First-principles data

With HISS, we obtain for Sb6SSe3Te5 (Cm) a calculated smallest direct gap of 0.587 eV and a hole mass (harmonic mean over directions) of 0.239 m_e.